DFT results

| formula | symmetry | theory | result |
|---|---|---|---|
| AlSb2Se2Cl4 | P-1 | r2SCAN+rVV10 | nearest neighbours (Al–Cl) 2.13 Å; nearest neighbours (Sb–Se) 2.62 Å |
| Ga12Au7Ba2 | P-3 | r²SCAN | nearest neighbours (Au–Ga) 2.60 Å; nearest neighbours (Ba–Ga) 3.39 Å |
| Sn2Pt2ZrSc | R3m | r²SCAN | nearest neighbours (Zr–Pt) 2.74 Å; nearest neighbours (Pt–Sn) 2.75 Å; nearest neighbours (Sc–Pt) 2.77 Å |
| ZnCa2Ba | P4mm | r²SCAN | nearest neighbours (Ca–Zn) 3.15 Å; nearest neighbours (Ba–Zn) 3.53 Å; nearest neighbours (Ca–Ca) 3.93 Å |
| Pd8Ca2As | Amm2 | r²SCAN | nearest neighbours (Pd–As) 2.31 Å; nearest neighbours (Pd–Pd) 2.65 Å; nearest neighbours (Ca–Pd) 2.99 Å |
| In2CuSr | Cmcm | r²SCAN | nearest neighbours (Cu–In) 2.70 Å; nearest neighbours (Sr–Cu) 3.24 Å |
| Pd2CoCs2S4 | Fmmm | r2SCAN+rVV10 | nearest neighbours (Co–S) 2.22 Å; nearest neighbours (Pd–S) 2.36 Å; nearest neighbours (Cs–S) 3.56 Å |
| RbFr2H3 | I4/mmm | r2SCAN+rVV10 | nearest neighbours (Rb–H) 2.95 Å; nearest neighbours (Fr–H) 3.14 Å |
| Y2H4Se | R-3m | r²SCAN | nearest neighbours (Y–H) 2.18 Å; nearest neighbours (Y–Se) 2.94 Å |
| ErAlGe | Cmcm | r²SCAN | nearest neighbours (Al–Ge) 2.70 Å; nearest neighbours (Er–Ge) 2.90 Å |
| inverse perovskite LiSrH3 | Pm-3m | r²SCAN | nearest neighbours (Li–H) 1.90 Å; nearest neighbours (Sr–H) 2.68 Å |
| RuCa2Li3O6 | C2/m | r²SCAN | nearest neighbours (Li–O) 1.98 Å; nearest neighbours (Ru–O) 1.98 Å; nearest neighbours (Ca–O) 2.31 Å |
| AlGa2LaS6 | C2/c | r²SCAN | nearest neighbours (Al–S) 2.22 Å; nearest neighbours (Ga–S) 2.26 Å; nearest neighbours (La–S) 2.85 Å |
| GaScCa2Te5 | Cmc21 | r2SCAN+rVV10 | nearest neighbours (Ga–Te) 2.55 Å; nearest neighbours (Sc–Te) 2.88 Å; nearest neighbours (Ca–Te) 3.18 Å |
| MgCuKSe2 | P2/c | r2SCAN+rVV10 | nearest neighbours (Cu–Se) 2.25 Å; nearest neighbours (Mg–Se) 2.59 Å; nearest neighbours (K–Se) 3.39 Å |
| CsTe2O6 | Fd-3m | r²SCAN | nearest neighbours (Te–O) 1.97 Å; nearest neighbours (Cs–O) 3.22 Å |
| Mg2RhAg | Fm-3m | r²SCAN | nearest neighbours (Mg–Ag) 2.75 Å; nearest neighbours (Mg–Rh) 2.75 Å |
| Au4Ta | I4/mmm | r²SCAN | nearest neighbours (Ta–Au) 2.85 Å; nearest neighbours (Au–Au) 2.92 Å |
| CuKC2 | P42/mmc | r²SCAN | nearest neighbours (C–C) 1.25 Å; nearest neighbours (Cu–C) 1.82 Å; nearest neighbours (K–C) 3.15 Å |
| Ga2BiP | I-42d | r2SCAN+rVV10 | nearest neighbours (Ga–P) 2.38 Å; nearest neighbours (Ga–Bi) 2.71 Å |
| LiYGe2O6 | C2/c | r²SCAN | nearest neighbours (Ge–O) 1.72 Å; nearest neighbours (Li–O) 1.96 Å; nearest neighbours (Y–O) 2.19 Å |
| PaNiLiO4 | Imma | r2SCAN+U | nearest neighbours (Li–O) 1.90 Å; nearest neighbours (Pa–O) 2.09 Å; nearest neighbours (Ni–O) 2.11 Å |
| ZnCu2Sr | R3m | r²SCAN | nearest neighbours (Cu–Cu) 2.46 Å; nearest neighbours (Cu–Zn) 2.48 Å; nearest neighbours (Sr–Zn) 3.04 Å |
| Pu3CrCs2O12 | R-3m | r²SCAN | nearest neighbours (Pu–O) 1.92 Å; nearest neighbours (Cr–O) 1.94 Å; nearest neighbours (Cs–O) 3.27 Å |